Calculated properties

- monoclinic ZrO2 [#14], point defect Au_Zr, overall spin moment 1 μB when the defect charge is -4, 0 μB when it is -5: DFT (r2SCAN) (remark: it has rearranged away from the named sites; one charge is never the lowest (negative U); an unsure charge correction; such values missed their lab check) relaxation energy (charge -4, from the geometry of charge -5) 1.07 eV, Huang Rhys factor (charge -4, from the geometry of charge -5) 50, effective phonon energy (charge -4, along the -4/-5 configuration coordinate) 17 meV, relaxation energy (charge -5, from the geometry of charge -4) 1.33 eV, Huang Rhys factor (charge -5, from the geometry of charge -4) 52, effective phonon energy (charge -5, along the -4/-5 configuration coordinate) 22 meV
- single Ni adatom at a close-packed step on the Ag(100) surface: transition-state theory on RPBE with r2SCAN+rVV10's prefactor (remark: the same calculation in r2SCAN+rVV10 missed its lab check on barriers; the adatom is metastable, as it's lower once it enters or rearranges the surface; functionals disagree on its spin) rate per path of descending the step by a hop (25 °C) 0.027 s⁻¹, rate per path of descending the step by a hop (100 °C) 19 s⁻¹, rate per path of descending the step by a hop (250 °C) 35000 s⁻¹, rate per path of descending the step by a hop (400 °C) 2.2e+06 s⁻¹
- GaAs, Ga_As–Mg_Ga center, charge -1, atom: As with 3 Ga at 2.43 to 2.44 Å and 1 Mg at 2.52 Å, 2.5 Å from the defect: HSE06 ΔSCF on r2SCAN geometries (remark: such values missed their lab check; one k-point can split like atoms by about 0.3 eV) core-level As 3d binding-energy shift (relative to the perfect crystal) -0.55 eV
- amorphous In-Ga-Zn oxide (In:Ga:Zn = 1:2:1), In atom (neighbours O at 2.06, 2.08, 2.10 and 2.10 Å; nearest metal Ga at 3.19 Å; 3.4 Å from the defect) at interstitial H (charge +1; as a hydroxyl; nearest metals Ga at 2.4 Å, Zn at 2.6 Å, Ga at 2.7 Å, Ga at 3.3 Å and In at 3.4 Å): HSE06 ΔSCF on r2SCAN geometries (remark: not checked against measurements; a learned potential made the glass; without the cell's charged background, about 0.2 eV higher per unit of positive charge) core-level In 3d binding-energy shift (relative to its element's mean in the defect-free film) 1.05 eV
- α-cristobalite SiO2(101) (4.9 single Si–OH per nm²) modified with HCl at 4.9 nm⁻², recoil ejection of HCl from the surface, non-covalently held HCl, kicked as one body along the outward surface normal, H depth 0.34 Å from the topmost atom, 1.63 nm² cell, 0 K: r2SCAN molecular dynamics (remark: not checked against measurements) outward kinetic energy left to the HCl once it has escaped (estimated after a recoil of 0.6858 eV) 0.05 eV, outward kinetic energy left to the HCl once it has escaped (estimated after a recoil of 1.143 eV) 0.59 eV
- S on Si's site with added H near the interface of pseudomorphic Si0.75Ge0.25 on Si(001), distance from interface 1 into the Si: 3.4 Å: hybrid DFT (HSE06) (remark: one site in one model) net spin moment (charge state 0) 1 μB, largest Hirshfeld spin of one atom, on Si (charge state 0) 0.11 μB
- amorphous In-Ga-Zn-O (In:Ga:Zn = 10:1:1), O atom (bonded to 3 In; 2.57 Å from the defect) at an O vacancy holding one H (charge +1; as H on metal; the missing O was bonded to 3 In and 1 Zn; nearest metals In at 2.2 Å, In at 2.3 Å, Zn at 2.7 Å, In at 2.7 Å and Zn at 3.6 Å): DFT (r2SCAN) (remark: not checked against measurements; a learned potential made the glass; without the cell's charged background, about 0.2 eV higher per unit of positive charge; with the core hole its sign may differ) initial-state O 1s binding-energy shift (relative to its element's mean in the defect-free film) 0.11 eV, initial-state O 1s binding-energy shift (relative to the same atom without the defect) 0.37 eV
- dissociation of adsorbed Ta(CH3)3Cl2 into adsorbed Ta(CH3)3Cl and Cl on the I-covered, Si-terminated TaSi2(10-12) surface (6.5 I nm⁻²), A = 1.53 nm²: harmonic transition-state theory on optB88-vdW//rev-vdW-DF2 (remark: the same calculation in rev-vdW-DF2 missed its lab check on clean surfaces' barriers; the surface itself rearranges; an adsorbed state may be short-lived; the saddle has no imaginary mode on a rigid slab; the layer rearranges into a higher form than its reference, and a lower one may exist; the search may have missed a lower arrangement of the layer; the saddle is mainly another motion than the bond's breaking; may be too fast, as any rise to the separated fragments isn't counted) log10 of the forward rate constant in s⁻¹ (200 °C) -9.7, log10 of the forward rate constant in s⁻¹ (300 °C) -6.2, log10 of the forward rate constant in s⁻¹ (400 °C) -3.9
- h-BN [#194], B_N–Mg_B center, at the measured lattice, charge 0, spin 1/2, about C1 symmetry, nucleus: B with 2 B at 1.60 to 1.61 Å, part of the defect and with the most spin: PBEsol on HSE06 geometries isotropic ¹¹B hyperfine coupling a 143 MHz, axial ¹¹B hyperfine coupling b (A∥ = a + 2b) 28.2 MHz, quadrupole coupling eQVzz/h of ¹¹B -5.60 MHz, net spin on the atom (in its Voronoi cell) 0.492 electrons
- an O vacancy holding one H in amorphous In-Sn-Zn oxide (In:Sn:Zn = 1:1:1): hybrid DFT (HSE06) (remark: a learned potential made the glass; not checked against measurements; the RPA puts such levels lower in energy; some of its traps are shallow in r2SCAN, and may ionise in a larger cell; at some sites another trap is over 1 eV lower) standard deviation over sites of the transition level (+1/-1) 0.41 eV, standard deviation over sites of the transition level (+1/-1, after any downhill hop at each charge) 0.30 eV
- ring SiF2O(SiH2O) (cluster model of strained SiO2), Si-O bond of SiF2-O, hydrolysis in water assisted by H3PO4, plus 3 explicit H2O, etchant conc. 1 M, proceeding associatively: PBE0-D3(BJ)/SMD//B3LYP-D4 (remark: this method missed its lab check) Gibbs energy of the reactant complex relative to the separated reactants (25 °C) 26.0 kJ/mol, Gibbs energy of the intermediate relative to the separated reactants (adduct, 25 °C) -34.8 kJ/mol, Gibbs energy of the product complex relative to the separated reactants (25 °C) -110.7 kJ/mol
- reaction NiCp(NO)* → Ni(cyclo[CCHCHCHCH])(NO)* + H* on Ni-terminated δ-Ni2Si(100) (axes b < a < c) precovered with 22.9 Ni per nm², A = 1.05 nm²: r2SCAN+rVV10//rev-vdW-DF2 (remark: the same calculation in rev-vdW-DF2 missed its lab check on clean surfaces' barriers; may include the slab's own magnetism; the program warned about an electronic state) activation barrier from the adsorbed reactant 0.93 eV, energy of the transition state relative to the gas-phase reactant -3.08 eV, energy of the transition state less that on the clean surface, both relative to the gas -0.86 eV
- aqueous conversion of [Y(C2H7O7P2)(H2O)6]²⁺ (square antiprismatic, singlet, ligand bound by 2 phosphoryl O, protonated at alcohol O and phosphoryl O ×3) to [Y(C2H7O7P2)(H2O)8]²⁺ (tricapped trigonal prismatic, singlet, ligand bound by 1 phosphoryl O, protonated at alcohol O and phosphoryl O ×3), balanced by liquid water; ligand, in any protonation state: 1-hydroxyethane-1,1-diphosphonate: ωB97M-V/SMD//B3LYP-D4 with 12 explicit outer waters and a learned potential's vibrations (remark: not checked against measurements; unsure by about 10 kJ/mol) standard Gibbs energy change at 25 °C 8.0 kJ/mol
- Sb_2 cluster on the clean W-terminated WC(0001) surface, energetically best arrangement flat on the substrate: r2SCAN+rVV10 shortest Sb-Sb distance within the cluster 3.27 Å, shortest distance to a surface W atom 2.72 Å, net Bader charge on the cluster -0.60 e, net Hirshfeld spin moment on the cluster 0.0 μB, adhesion energy against the free cluster frozen in this shape (positive if bound) 7.85 eV
- amorphous In-Ga-Zn-O (In:Ga:Zn = 2:1:3), O atom (bonded to 2 In and 2 Zn at 1.96 to 2.20 Å), pristine structure from quench run 5: HSE06 on r2SCAN geometries (remark: such values missed their lab check; a learned potential made the glass) quadrupole coupling C_Q of ¹⁷O -2.52 MHz
- 4H-SiC [#186], point defect Ru_i, overall spin moment 0 μB when the defect charge is +2, 1 μB when it is +1: DD-r2SCAN (remark: such values missed their lab check) relaxation energy (charge +2, from the geometry of charge +1) 0.45 eV, Huang Rhys factor (charge +2, from the geometry of charge +1) 7.4, effective phonon energy (charge +2, along the +2/+1 configuration coordinate) 54 meV, relaxation energy (charge +1, from the geometry of charge +2) 0.31 eV, Huang Rhys factor (charge +1, from the geometry of charge +2) 5.8, effective phonon energy (charge +1, along the +2/+1 configuration coordinate) 44 meV
- gaseous InHMeCl, name: chlorohydrido(methyl)indium: G0W0@ωB97X-D3(BJ)//ωB97X-D3(BJ) (remark: not checked against measurements) binding energy of occupied level 8 (counted from the highest, with levels of like energy grouped) 23.6 eV, binding energy of occupied level 9 (counted from the highest, with levels of like energy grouped) 25.1 eV, binding energy of occupied level 10 (counted from the highest, with levels of like energy grouped) 25.3 eV
- dissociation of adsorbed CoCl2 into adsorbed CoCl and Cl on the Co-covered, Si-terminated CoSi2(111) surface (5.4 Co nm⁻²), A = 1.12 nm²: harmonic transition-state theory on r2SCAN+rVV10//rev-vdW-DF2 (remark: the same calculation in rev-vdW-DF2 missed its lab check on clean surfaces' barriers; may include the slab's own magnetism) log10 of the backward rate constant in s⁻¹ (300 °C, per site at unit coverages) 10.6
- adsorbate-free Pt(111), O atom (bonded to 3 Pt of the surface) of reacted O3 (split into O2 (on Pt) and O (on Pt)), coverage = 0.94/nm2: RPBE ΔSCF on r2SCAN+rVV10 geometries (remark: other products may be lower) core-level O 1s binding energy (from the Fermi level, calibrated to one measured line) 530.03 eV
- bare Ru(0001), band of the symmetric Ru-Si stretch of SiH bonded to three Ru (mixed with the wag of H bonded to Ru and Si; one mode per cell) at the reacting site before the step Cl* + SiH3* → SiH3Cl (earlier: SiH3Cl dissociates at its bond to Cl), 1.0 nm² cell: rev-vdW-DF2 (remark: such values missed their lab check in r2SCAN+rVV10) harmonic wavenumber 389 cm-1
- HfSSe (Se-Hf-S from the bottom) on HfSe2 bilayer as its top layer slides from the AbC AcB into the AbC BaC stacking, stacking listed bottom to top, anions in uppercase, layers strained to a common in-plane lattice constant: r2SCAN+rVV10 (remark: not checked against measurements) lattice constant 3.716 Å, biaxial strain of the HfSe2 layer -0.85 %, biaxial strain of the HfSSe (Se-Hf-S from the bottom) layer 0.81 %, magnitude of the electrostatic potential step across a lone HfSSe layer on this lattice 0.069 V, change in the electrostatic potential step (vacuum above minus below) -127.0 mV, switchable 2D polarization (half the magnitude of the change in the vertical dipole per area) 0.562 pC/m
- β-Si3N4(0001) with surface densities of 6.0 nm⁻² for NH2 and 6.0 nm⁻² for NH, band of the wag of NH2 bonded to Ru and Si (mixed with the twist of NH2 bonded to Ru and Si; one mode per cell) at the reacting site after the step Ru(chd)(CO)3 → Ru(chd)(CO)2* + CO (chd = 1,3-cyclohexadiene), simulation cell of 1.5 nm²: r2SCAN+rVV10 (remark: such values missed their lab check in r2SCAN+rVV10; the product may have lower forms) harmonic wavenumber 963 cm-1
- amorphous In-Ga-Zn-O (In:Ga:Zn = 1:3:6), O atom (neighbours Ga at 1.82 Å (which has 4 O), Zn at 1.91 Å (4 O), Zn at 1.97 Å (4 O)), melt-quench model no. 6, without defects, 1 eV smearing, energy calibration from the experimental ZnO peak position: r2SCAN with half a core hole (remark: such values missed their lab check; a learned potential made the glass) onset of the O K-edge absorption (where the cross-section reaches 0.25 Mb) 532.26 eV, centroid of the O K-edge absorption (over 528 to 548 eV) 538.95 eV, peak energy of the O K-edge absorption (1st of 2 peaks) 537.1 eV, peak energy of the O K-edge absorption (2nd of 2 peaks) 542.8 eV
- hydrogen transfer to the surface (SiHCl3* → SiCl3* + H*) on Si-terminated NbSi2(10-12) with an initial Si adatom density of 13.7 nm⁻², A = 1.53 nm²: optB88-vdW//rev-vdW-DF2 (remark: the same calculation in rev-vdW-DF2 missed its lab check on clean surfaces' barriers; the layer has a lower arrangement that the search missed; the surface itself rearranges) activation barrier from the adsorbed reactant 0.66 eV, energy of the transition state relative to the gas-phase reactant 0.05 eV
- thermal ALD of rhodium on the (211) surface of Rh from (methylcyclopentadienyl)(1,3-cyclohexadiene)rhodium and then N2H4, doses: 10 Pa for 2 s then 100 Pa for 10 s, with 5 s purges, chd: 1,3-cyclohexadiene: a mean-field microkinetic model on rev-vdW-DF2 (worse than guessing on published processes) (remark: this model missed its lab check; every site acts as a step edge in the model; the precursor already loosens a ligand as it lands; the model has no sink for the precursor's carbon, so any that stays limits growth; by-products leave only because the model's crowding weakens their binding; unlimited, CVD-like growth from an endless supply of gas, with solid C favoured) net Rh growth per cycle (400 °C) 45 atoms/nm²
- substitutional Au on the Ti site in amorphous Ti38B25N37, mean across local environments, one per site: DFT (r2SCAN) (remark: not checked against measurements; a learned potential made the glass; some hops differ from the host atom's; only 2 sites gave a value; sites were chosen for an easy hop of the host's atom) activation energy of the vacancy hop relative to Ti's own (barrier difference less binding) -0.17 eV
- (0001)-oriented wurtzite AlN between shorted (001)-oriented silver electrodes, film thickness 8 cation planes, face-centered cubic silver strained in-plane to match the film, atomically sharp interfaces, single-domain state: r2SCAN+rVV10 (remark: not checked against measurements; the electrode is strained by up to 7.0%; an electrode reconstructed) out-of-plane electric field in the film (negative if it opposes the polarization) -8.7 MV/cm
- In vacancy near the interface of Al2O3 on In-terminated InP(001), d = 1.2 Å from interface 1 on the InP side, upper InP (001) face with cation termination contacting Al2O3, 2×O + 2×P coordination: hybrid DFT (HSE06) (remark: one site in one model; one charge is only metastable; this method missed its lab check) transition level above valence band of InP (-1/-2) 1.73 eV, transition level below conduction band of InP (-1/-2) -0.41 eV, transition level above valence band of amorphous Al2O3 (-1/-2) 3.46 eV, transition level below conduction band of amorphous Al2O3 (-1/-2) 1.98 eV, transition level above valence band of InP (-1/-3) 1.68 eV, transition level below conduction band of InP (-1/-3) -0.36 eV
- MgZnO2:Hf (Pmc2₁, No. 26) with Hf substituting for 3.12% of the Mg (6.6×10²⁰ cm⁻³), ordered alloy, periodic dopants in charge state q = 0, undoped lattice parameters from r2SCAN, w/o SOC: DFT (r2SCAN) (remark: not checked against measurements) mean energy of the Hf d level in the conduction band (above the valence band edge) 5.55 eV, bottom of the Hf d level in the conduction band (above the valence band edge) 5.29 eV, top of the Hf d level in the conduction band (above the valence band edge) 6.40 eV, filling of the Hf d level in the conduction band 0.0 %, share on Hf of the Hf d level in the conduction band 53 %
- GaN with Si3N4 films on its polar faces, N atom (bonded to 4 Si at 1.78 to 1.96 Å; 2.1 Å from the defect's centre; 4.1 Å into the amorphous Si3N4 from the interface at the N face (000-1) of GaN) at an N vacancy (charge +3; 4.0 Å into the amorphous Si3N4 from the interface at the N face (000-1) of GaN) in a stack: HSE06 ΔSCF (remark: atoms' shifts narrowly missed their lab check; one small model of the interface) core-level N 1s binding-energy shift (relative to the same atom without the defect) 2.80 eV
- Si0.5Ge0.5(100)-(2×1), with one Cl on each dimer atom, etch step H(g) → H (on the site's own Si), with the surface's Si-Ge parted (the first reaction of H• near the Si-Ge back bond of (*Ge)(*GeCl)(*Si)SiCl), 1.22 nm² cell: HSE06-D3(BJ)//r2SCAN+rVV10 (remark: not checked against measurements; one random arrangement of the alloy) adsorption energy before reaction (negative if bound) -0.02 eV, reaction energy (from the separated reactants to the product) -1.30 eV
- second transition state in the aqueous cleavage of the Si-O bond of Si(OH)3-OB(OH)2 (a cluster model of borosilicate glass) by HF with HCl, 3 further explicit waters, etchant at 1 mol/L, its parts already together, associative path; at this point: H transfer: ωB97M-V/SMD//B3LYP-D4 Si-O Wiberg bond order (bond to the leaving group) 0.45, intrinsic atomic orbital charge on the central Si 1.93 e, intrinsic atomic orbital charge on the leaving O -0.80 e